Within rev-vdW-DF2//r2SCAN+rVV10, the reaction [C6H6N]* + MoCl5 → Cl* + [C6H6N]MoCl4 at a full inhibitor layer of aniline (bound by aniline + OH* → C6H6N* + H2O; 4.2 per nm²), less one molecule per cell, on Cu2O(100) with 5.6 bridging OH per nm² (a model of copper's native oxide) (1.43 nm² cell) (remark: not checked against measurements) is found to have a ΔE, separated reactants → adsorbed products of -0.49 eV and a ΔEr for non-interacting reactants going to non-interacting products of -0.43 eV.

The reaction Mo(cht)(CO)3 → Mo(cht)(CO)2* + CO (Mo(cht)(CO)3 = tricarbonyl(cycloheptatriene)molybdenum) at a full inhibitor layer of bis(dimethylamino)dimethylsilane (bound by SiMe2(NMe2)2 + H* → SiC4H12N* + C2H7N; 2.1 per nm²) on OH-terminated amorphous SiO₂ (4.1 OH nm⁻²) (10 Pa gas pressure, 1.45 nm² cell) was studied in transition-state theory on r2SCAN+rVV10 (remark: not checked against measurements; an unconfirmed saddle; one patch of a glass that a learned potential made; other bonds change too; the slab has a lower form; with estimated vibrations), where its log₁₀ of the net reaction rate per surface site (s⁻¹) at 150 °C, side reactions ignored equals -19.4, its log₁₀ of the net reaction rate per surface site (s⁻¹) at 250 °C, side reactions ignored equals -15.9 and its log₁₀ of the net reaction rate per surface site (s⁻¹) at 350 °C, side reactions ignored equals -13.5.

H interstitial in amorphous Ga-Zn-O (Ga:Zn = 1:1) (+1 charge, hydroxyl H on an O linked to Ga at 1.93 Å and Zn at 2.02, 2.14 Å, next O at 1.71 Å from H) was studied in r²SCAN (remark: a learned potential made the glass; this method's wavenumbers just missed their lab check), where its harmonic vibrational frequency of the O-H stretch equals 3296 cm-1, its d(O–H) equals 0.983 Å and its net atomic charge of H from Bader analysis equals 0.62 e.

a 5-layer stack of BN in Ab Bc Ab Bc Ca stacking (sites labeled bottom to top, uppercase for anions and lowercase for cations) was studied in r2SCAN+rVV10 (remark: not checked against measurements), where its M-point conduction-band minimum (CBM) measured from the upper-surface vacuum level equals -1.035 eV, its layer-projected weight of the conduction band minimum (CBM) on layer 1 from the bottom equals 0.00 %, its layer-projected weight of the conduction band minimum (CBM) on layer 2 from the bottom equals 9 %, its layer-projected weight of the conduction band minimum (CBM) on layer 3 from the bottom equals 22 %, its layer-projected weight of the conduction band minimum (CBM) on layer 4 from the bottom equals 37 % and its layer-projected weight of the conduction band minimum (CBM) on layer 5 from the bottom equals 31 %.

Within BEEF-vdW on rev-vdW-DF2 geometries, an ordered monolayer of the thiol C4H10S (R-SH → RS* + H*, R = butyl, H* on a surface anion) on bare rutile TiO2(110) (remark: not checked against measurements; sensitive to the slab's thickness; a small difference, which magnifies errors; at one density or more, protons moved, so the layer isn't quite the equation's product) is found to have an energy change per molecule added on taking the packing density from 2.61 to 3.49 per nm² (negative if energy is released) of -1.0 eV.

Within rev-vdW-DF2, SiHF₃ adsorbed on the Si-terminated CoSi₂(111) surface is found to have a maximum F–Si bond distance in the adsorbate of 1.59 Å and an intra-adsorbate Si–H bond length of 1.47 Å.

Ti at the Hf position (TiHf) in monoclinic HfO₂ (space group P2₁/c) (charge -2, spin 1, about C1 symmetry, nucleus: O with 3 Hf at 2.10 to 2.18 Å and 1 Ti at 2.25 Å, 2.25 Å from the atom with the most spin) was studied in r2SCAN on HSE06 geometries, where its N↑ − N↓ in the atom's Voronoi cell equals 0.039 electrons.

c-C(CH₂)CHCHCHCH/Pt(111) was studied in RPBE//rev-vdW-DF2 (remark: the same calculation in rev-vdW-DF2 missed its lab check on binding energies), where its ΔG_ads (harmonic approximation, 200 °C, 10 Pa) equals -0.08 eV, its ΔG_ads (harmonic approximation, 300 °C, 10 Pa) equals 0.22 eV and its ΔG_ads (harmonic approximation, 400 °C, 10 Pa) equals 0.51 eV.

The (111) coherent twin boundary in BP (space group F4̄3m) (rotational twin, periodic images 34 Å apart) was studied in TASK on r2SCAN geometries (remark: not checked against measurements), where its calculated band gap of the perfect crystal equals 1.479 eV.

Within r²SCAN, N on O's site in amorphous InGaZnO4 (cooled at 3 K/ps) (at an O site originally bonded to In at 2.06 Å, In at 2.09 Å, In at 2.10 Å) (remark: a learned potential made the glass; not checked against measurements, and a related check on crystals missed; one site in one model) is found to have a (+/−) transition level above the valence band of 0.94 eV.

Within rev-vdW-DF2, the reaction Si(CH3)(CHCH2)* → SiCH3* + CH2CH* on Al-terminated θ-CuAl2(001) is found to have a carbon-silicon distance in the activated complex (bond being broken) of 2.45 Å, an absolute value of the transition-state imaginary frequency, frozen slab of 96 cm-1, a net atomic Bader charges summed over the adsorbate in the transition state of -2.40 e and a zero-point energy correction to the forward activation energy of -0.05 eV.

splitting of Al(CH₃)₂Cl* into co-products Al(CH₃)Cl* and CH₃* on the (321) face of molybdenum was studied in RPBE//rev-vdW-DF2 (remark: a lower path, on which other bonds change too, may exist; it probably has a faster way to split; further bonds break past the saddle), where its Ea from the adsorbed reactant equals 0.34 eV and its apparent activation energy relative to the gas-phase reactant equals -1.06 eV.

The reaction H2(g) + Cl* → H* + HCl(g) (exchange with a surface group; the two bonds swap partners) at a surface Ge atom on Cl-covered Ge(110) (1.36 nm² surface cell) was studied in r2SCAN+rVV10 (remark: includes the strain of a crowded layer), where its product-state bond length of the newly formed H–Ge bond equals 1.52 Å.

Au at the Mg position (AuMg) in MgO (space group Fm3̄m) (lowest-energy configuration for each charge state) was studied in r²SCAN (remark: not checked against measurements), where its (0/−) acceptor level above the valence band equals 2.75 eV, its pressure coefficient of the (0/-1) transition level relative to the valence band maximum equals 26 meV/GPa and its linear pressure coefficient of E_CBM − ε(0/-1) equals 35 meV/GPa.

Within rev-vdW-DF2, SiF adlayer on the W(110) surface (surface cell area 1.14 nm²) (remark: a forced packing, past saturation) is found to have a WF at 14.1 per nm² of 6.25 eV and a q_Bader per adsorbate (average, 14.1 nm⁻²) of -0.11 e.

Within transition-state theory on HSE06-D3(BJ)//r2SCAN+rVV10, the reaction O-H* + ZrCl4 → O-ZrCl3* + HCl (first ligand exchange) on hydroxylated wurtzite ZnO(10-10), with 3.0 terminal OH, 3.0 bridging OH and 3.0 H2O per nm² (1.34 nm² surface cell) (remark: r2SCAN+rVV10 missed its lab check on barriers; other bonds change too; the saddle may be that of another motion) is found to have a log10 k_ads→TS (k in s⁻¹) at 100 °C of -4.8, a log10 k_ads→TS (k in s⁻¹) at 200 °C of -1.3, a log10 k_ads→TS (k in s⁻¹) at 300 °C of 1.0 and a log10 k_ads→TS (k in s⁻¹) at 400 °C of 2.6.